[mBEEF] MgCd2S3 (space group P3m1), Ga substituting for Cd (site 4 of 4), 1 in 12 (remark: doubtful: it includes the strain energy of another functional's geometry): substitution energy = 1.3 eV
[HSE06] ordered In0.25Al0.75N (space group No. 4): a-axis length = 5.556 angstrom, b = 5.133 angstrom, unit cell dimension c = 6.431 angstrom